Simulation summary

At the HSE level, an O vacancy holding one H in amorphous In2O3 (mean over 7 sites with 3 In around the site) (remark: a learned potential made the glass; not checked against measurements) shows a reaction energy of H₂ gas with the vacancy to fill it, per H atom, charge +2 empty and +1 filled, Fermi level at the conduction band edge (CBM), negative if favorable of 0.37 eV. According to r²SCAN, an In atom (bonded to 6 O at 2.13 to 2.35 Å) in amorphous In-Ga-Zn oxide (In:Ga:Zn = 4:2:3) (defect-free, quenched sample 5) (remark: such values missed their lab check, which had only other elements; a learned potential made the glass) has a QCC C_Q for In-115 of -145 MHz and a quadrupolar asymmetry parameter ηQ of 0.74. At the r2SCAN+rVV10 level, Sc-substituted wurtzite AlN (16.7% cation-site substitution) ((0001) thin film under 0% biaxial strain, one quasirandom Al₄₀Sc₈N₄₈ supercell) (remark: this method missed its lab check) shows a high-frequency dielectric constant perpendicular to the c axis of 4.59 and an out-of-plane optical dielectric constant (parallel to c) of 4.81. According to r²SCAN, an O atom (neighbours Zn at 1.89 Å (which has 4 O), In at 2.06 Å (5 O), In at 2.11 Å (5 O); H at 2.29 Å; 2.29 Å from the defect) at interstitial H (charge 0; as H on metal; nearest metals In at 2.3 Å, In at 2.5 Å, In at 2.6 Å, Ga at 2.7 Å and In at 2.8 Å) in a-InGaZnO₄ at a low density of 4.75 g/cm³ (remark: a learned potential made the glass; the structure isn't a minimum in HSE06; this form is never the stable one in HSE06) has a contact hyperfine parameter for O-17 of -49.1 MHz, an oxygen-17 principal hyperfine parameter A of smallest magnitude of -33.3 MHz, an intermediate-magnitude principal value of the ¹⁷O hyperfine tensor of -34.5 MHz and a ¹⁷O hyperfine coupling Azz (largest-magnitude principal value) of -79.5 MHz. According to GGA-PBEsol, the band of the scissor of NH2 bonded to Ga (mixed with the antisymmetric deformation of NH3 bonded to Ga; the highest in wavenumber of 4 such; one mode per cell) on GaN(0001) with 0.75 ML NH₂ and 0.25 ML NH₃ on the top-layer Ga atoms (slab model with a cell area of 1.0 nm²) (remark: not checked against measurements; the slab has an unscreened polarization field) has an IIR per cell (E ⊥ surface) of 16 km/mol. At the transition-state theory with Eckart tunneling on ωB97M-V//ωB97X-D3(BJ) level, the gas-phase reaction HfCl4 + Si(NH2)3 → HfCl3 + SiCl(NH2)3 (second reactant: a molecular model of a K centre, which is a threefold Si with an unpaired electron; surface modeled: silicon nitride) (remark: not checked against measurements; in ωB97M-V at 300 °C it's limited by collisions, so only an upper bound; the pair has a much lower bound form, so the molecule may stay on the site instead; another of the model's groups binds in the highest saddle, which may lie too low; overstated, as the saddle lies below the reactants; the pair may be trapped as a complex; strong spin-orbit coupling is left out) shows a log10 of the reaction efficiency k/k_coll at 100 °C in the high-pressure limit of 0.0, a log10 of the reaction efficiency k/k_coll at 200 °C in the high-pressure limit of 0.0, a log10 of the reaction efficiency k/k_coll at 300 °C in the high-pressure limit of -0.3 and a log10 of the reaction efficiency k/k_coll at 400 °C in the high-pressure limit of -0.9. According to detailed balance with unit sticking on optB88-vdW//rev-vdW-DF2, SiCl₃CH₃ bound to the Si-terminated (210) face of TiSi (unit cell with b < c < a) (remark: the same calculation in rev-vdW-DF2 missed its lab check on binding energies) has a log10(kd/s⁻¹) for desorption at 200 °C of 9.2, a log10(kd/s⁻¹) for desorption at 300 °C of 10.4 and a log10(kd/s⁻¹) for desorption at 400 °C of 11.1. At the RPBE + defect scattering theory level, a Ru interstitial defect in CoSi₂ [Fm3̄m, no. 225] (remark: not checked against measurements) shows a dilute-limit defect resistivity per at.% of 9.84 μΩ cm per at.%. According to PBE0-D3(BJ)//ωB97X-D3(BJ), gaseous CuCl(PMe3) (name: chloro(trimethylphosphine)copper) (remark: not checked against measurements; the ion is at best metastable) has a vertical detachment energy (VDE) of the anion of 0.38 eV. According to LAK on r2SCAN geometries, an In atom (neighbours O at 2.11, 2.18, 2.24, 2.25 and 2.29 Å; H at 1.87 Å; nearest metal In at 3.07 Å; 1.87 Å from the defect) at an O vacancy holding two H (charge +2; as one H on metal and a hydroxyl; the missing O was bonded to 3 In; nearest metals In at 2.0 Å, In at 2.3 Å, In at 2.6 Å, In at 2.9 Å and In at 3.3 Å) in amorphous phase of In-Ga-Zn-O with 5:1:6 cation stoichiometry (remark: such values missed their lab check, which had only other elements; a learned potential made the glass) has a QCC C_Q for In-115 of 179 MHz and a quadrupolar asymmetry parameter ηQ of 0.39. According to r2SCAN+rVV10, an adatom of Ge on free-standing monolayer 2H-WSe2 (remark: not checked against measurements) has a formation energy when neutral (from diamond-structure Ge) of 2.96 eV. At the HSE06-D3(BJ)//r2SCAN+rVV10 level, the etch step (*Si)2(*SiF)Si• + NF3(g) → (*Si)2(*SiF)SiF + NF2(g) (the dangling bond taking F from NF3) on fluorine-passivated Si(100)-2×1 surface with one fluorine atom on each dimer atom (lateral cell size: 1.18 nm²) (remark: not checked against measurements) shows an E_ads = E(surface + reactant) − E(surface) − E(reactant) of -0.13 eV, a ΔE (separated reactants → separated products) of -3.09 eV, a ΔE (separated reactants → adsorbed products) of -3.19 eV and an E_des of the gaseous product of 0.10 eV. At the PW6B95-D3(BJ)//ωB97X-D3(BJ) level, the entrance-channel complex of the gas-phase MoO₂F₂ + HCHO → Mo(HCOO)(OH)F₂ addition (in the singlet electronic state) (remark: not checked against measurements) shows a 298 K enthalpy referenced to the isolated reactants of -40.1 kJ/mol. At the scalar-relativistic r2SCAN level, an isolated pair of neutral Lu and Au atoms (lowest electronic state found, spin-unrestricted) shows a twice the total spin projection (2S_z) at 0.45 Å of 2, a twice the total spin projection (2S_z) at 0.5 Å of 0.00, a twice the total spin projection (2S_z) at 0.7 Å of 2, a twice the total spin projection (2S_z) at 0.8 Å of 2, a twice the total spin projection (2S_z) at 0.9 Å of 2 and a twice the total spin projection (2S_z) at 1 Å of 2. According to HSE06 on r2SCAN geometries, an In atom (bonded to 6 O; 2.45 Å from the defect) at interstitial H (charge -1; as H on metal; nearest metals Ga at 1.5 Å, In at 2.3 Å, In at 2.5 Å, In at 3.3 Å and Ga at 3.4 Å) in amorphous In-Ga oxide (In:Ga = 3:1) (remark: such values missed their lab check, which had only other elements; a learned potential made the glass; usually not the lowest form at this charge; includes a lasting rearrangement of the glass) has a QCC C_Q for In-115 of -278 MHz. According to HSE06-D3(BJ)//r2SCAN+rVV10, the reaction H* + H* → H2(g) (recombinative desorption) at the two atoms of one dimer (Ge-H and Ge-H) on otherwise adsorbate-free Ge(001)-2×1 at −3.0% in-plane strain (2.41 nm² simulation cell) (remark: r2SCAN+rVV10 missed its lab check on barriers; a higher saddle may lie on the way; other bonds change too; the surface rearranged as it relaxed) has an Ea of 1.97 eV and an Ea,rev (from adsorbed products) of 0.90 eV.